{"formula": "amorphous HfO2 with 6.7 OH per nm², carrying the product of Ru(tmm)(CO)3 → Ru(tmm)(CO)2* + CO", "case": "H2 adsorbed, 1.19 nm² cell, gas at 10 Pa", "xc": "transition-state theory on HSE06-D3(BJ)//r2SCAN+rVV10", "remark": "not checked against measurements; one patch of a glass that a learned potential made", "log10 of the fractional coverage of physisorbed or chemisorbed intact molecules in equilibrium with the gas at 250 °C, not counting reactions": -7.1}
{"formula": "SiOCH model surface of methylated a-SiO2 (2.8 Si-CH3/nm², 1.4 OH/nm²)", "case": "Co(CO)3(NO) adsorbed on a full inhibitor layer of (dimethylamino)trimethylsilane (bound by SiMe3(NMe2) + H* → SiC3H9* + C2H7N; 0.7 per nm²), 1.45 nm² cell, gas at 10 Pa", "xc": "transition-state theory on optB88-vdW//r2SCAN+rVV10", "remark": "not checked against measurements; one patch of a glass that a learned potential made; the slab may have a lower form; with estimated vibrations", "log10 of the fractional coverage of physisorbed or chemisorbed intact molecules in equilibrium with the gas at 250 °C, not counting reactions": -6.6}